First-principles data

According to DFT-HSE06, trigonal SrRhTeO6 (10-12) (P-31c) (top layer 4 O, then RhTe, from the bulk band edges) has a valence band maximum below the vacuum level of 6.3 eV. According to DFT-HSE06, the (01-12) surface of rhombohedral Li2(BH4)(NH2) (R-3) (top layer H (out of HN), then half a layer of H, H, N (out of HN) and LiH4, from the bulk band edges) has a valence band maximum below the vacuum level of 6.9 eV. At the DFT-HSE06 level, δ-yttrium sesquisulfide (001) (top layer YS, then S, from the bulk band edges) shows a valence band maximum below the vacuum level of 5.7 eV. According to DFT-r2SCAN, cubic LiAlSi (311) (F-43m) (top layer half a layer of Li, then Si, from the bulk band edges) has a valence band maximum below the vacuum level of 4.2 eV. At the r2SCAN+rVV10 level, monoclinic AgInTeS (010) (Cc) (top layer InTeS, then Ag, from the bulk band edges) shows a valence band maximum below the vacuum level of 5.5 eV. At the DFT-r2SCAN level, hexagonal Y3CuSnS7 (11-20) (P6_3) (top layer half a layer of Cu2Sn2S2, then YS2, from the bulk band edges) shows a valence band maximum below the vacuum level of 6.0 eV. According to DFT-r2SCAN, the (10-11) surface of Ag3NSeO3 (R3c) (ending in half a plane of O over AgNO, from the bulk band edges) has a valence band maximum below the vacuum level of 6.2 eV. At the DFT-HSE06 level, rhombohedral PbSnTe2 (0001) (R-3m) (top layer half a layer of Sn, then Te, from the bulk band edges) shows a valence band maximum below the vacuum level of 4.3 eV. According to DFT-HSE06, the (10-11) surface of CuFeO3 (R-3) (ending in O over Cu, O and Fe, from the bulk band edges) has a valence band maximum below the vacuum level of 7.2 eV. At the DFT-HSE06 level, 1:2 ordered perovskite barium magnesium tantalum oxide (01-12) (top layer half a layer of O, then BaTaO, from the bulk band edges) shows a valence band maximum below the vacuum level of 6.5 eV. At the DFT-HSE06 level, hexagonal NH4In(HPO3)2 (10-10) (P6_3mc) (top layer O, then HP (out of NH2InP), 2 O, 2 H, NHIn (out of NH2InP), O, 2 O, H and H2P2, from the bulk band edges) shows a valence band maximum below the vacuum level of 9.5 eV. According to DFT-HSE06, monoclinic La2Bi4O9 (201) (C2) (top layer O, then Bi and O, from the bulk band edges) has a valence band maximum below the vacuum level of 5.5 eV. According to r2SCAN+rVV10, rhombohedral Tb7FeI12 (11-20) (R-3) (top layer I, then I, from the bulk band edges) (remark: 4f levels left out) has a valence band maximum below the vacuum level of 4.0 eV. At the DFT-r2SCAN level, cubic LaNiBi (111) (F-43m) (top layer La, then Ni, from the bulk band edges) shows a valence band maximum below the vacuum level of 2.5 eV. At the r2SCAN+rVV10 level, monoclinic Ba2Sb2O2Se3 (001) (C2/m) (top layer half a layer of Se, then Sb, Se and O, from the bulk band edges) shows a valence band maximum below the vacuum level of 5.1 eV. At the r2SCAN+U+rVV10 level, hexagonal RbVBr3 (10-10) (P6_3cm) (top layer half a layer of Br, then RbVBr, from the bulk band edges) shows a valence band maximum below the vacuum level of 5.7 eV. At the DFT-r2SCAN level, tetragonal Y3Si6N11 (100) (P4bm) (top layer N, then Si, from the bulk band edges) shows a valence band maximum below the vacuum level of 5.2 eV. According to r2SCAN+rVV10, the (010) surface of Cd4TeSe3 (Pmm2) (ending in CdSe over CdSe and CdSe, from the bulk band edges) has a valence band maximum below the vacuum level of 5.7 eV. At the DFT-HSE06 level, the (120) surface of wadsleyite (dimagnesium silicate) (top layer 2 O (out of Mg4O8), then Si, Mg4O6 (out of Mg4O8) and Si, from the bulk band edges) shows a valence band maximum below the vacuum level of 8.0 eV. According to DFT-r2SCAN, the (110) surface of orthorhombic barium gallate (BaGa2O4) (Cmc2_1) (top layer GaO2, then Ba, from the bulk band edges) has a valence band maximum below the vacuum level of 7.2 eV. At the DFT-r2SCAN level, monoclinic Y4N2Te2Se (20-1) (C2/m) (top layer half a layer of Se, then YTe, from the bulk band edges) shows a valence band maximum below the vacuum level of 4.8 eV. According to DFT-HSE06, rhombohedral Sc3AlO6 (10-11) (R-3) (top layer half a layer of Sc, then O and O, from the bulk band edges) has a valence band maximum below the vacuum level of 6.7 eV. At the DFT-HSE06 level, tetragonal TaVO5 (001) (P4/n) (top layer O (out of 5 O), then Ta, 4 O (out of 5 O) and 2 V, from the bulk band edges) shows a valence band maximum below the vacuum level of 10.1 eV. At the DFT-HSE06 level, monoclinic Ba3ScBi3 (001) (P2_1/c) (top layer Ba, then Bi, from the bulk band edges) shows a valence band maximum below the vacuum level of 3.2 eV.